Compound; System; Theory; Remark; Mean magnesium–ligand distance [Å]; Minimum first-shell bond length R_min of Mg [Å]; Effective co-ordination number of magnesium; Maximum displacement of magnesium atoms from their ideal sites [Å]; Mean zinc–ligand distance [Å]; Minimum first-shell bond length R_min of Zn [Å]
a (111) superlattice of rock-salt MgO and ZnO; 3 and 1 cation planes in turn, stress-free, space group R-3m; r²SCAN+rVV10; not checked against measurements; 2.094; 2.084; 6; 0.01; 2.129; 2.129